Calculated properties

We ran PET-OMAD-S (machine-learned potential) on YInN2 in P4/mmm and found that its ΔH_f is -0.82 eV atom⁻¹.
When AuAg9In2 in P4/mmm is calculated with MACE-MPA-0 (machine-learned potential) (remark: without LO-TO splitting), the maximum zone-center phonon frequency (no LO-TO splitting) is 138 cm^-1.